Simulation summary

gaseous SiH2(OMe)2⁺, doublet, cation of: dimethoxysilane | ωB97X-D3(BJ) | O–Si–O interatomic angle 108 degrees
gaseous SiCl2(OH)2⁻, doublet, anion of: dichlorodihydroxysilane | ωB97X-D3(BJ) | O–Si–O interatomic angle 113 degrees